Calculated properties

NbWSe3Te in P3m1, no. 156, neutral missing Te atom (site 2 of 2), 48-atom cell | r²SCAN+rVV10 (remark: doubtful: the cells may differ in a second way, such as a distortion that only some of them made, so their differences needn't come from the stated change) | density of states within about 0.4 eV of the Fermi level: 0.410 states/eV per atom
Ti2Pt2S3Se5 in Pm, no. 6, neutral missing S atom (site 1 of 3), 24-atom cell | rVV10 | density of states within about 0.4 eV of the Fermi level: 0.442 states/eV per atom
BaPd2PSb in Fmmm, no. 69, Se incorporated on the P sublattice, 1 in 6 | r²SCAN-L | density of states within about 0.4 eV of the Fermi level: 0.421 states/eV per atom
SrMg6Al2 in P4/mmm, no. 123 | AM05 | density of states within about 0.4 eV of the Fermi level: 0.450 states/eV per atom
TiNiSi in P-62m, no. 189, neutral missing Ti atom, 27-atom cell | DFT-r2SCAN (remark: doubtful: the average over energy may be far from the value at the Fermi level itself, and can even change the other way) | density of states within about 0.4 eV of the Fermi level: 0.634 states/eV per atom
SrRu4Sb12 in Im-3, no. 204, In incorporated on the Sb sublattice, 1 in 24 | BEEF-vdW | density of states within about 0.4 eV of the Fermi level: 0.546 states/eV per atom
epsilon-Ti2N in P42/mnm, no. 136, Ta incorporated on the Ti sublattice, 1 in 16 | DFT-PBEsol | density of states within about 0.4 eV of the Fermi level: 0.490 states/eV per atom
IrCo2Ni in P4/mmm, no. 123 | DFT-PBEsol | density of states within about 0.4 eV of the Fermi level: 1.345 states/eV per atom | spin polarisation near the Fermi level: -16.64 % | shear modulus (Hill average): 132.9 GPa | Young's modulus (Hill average): 337.5 GPa | elastic constant C11: 371.8 GPa | elastic constant C12: 185.5 GPa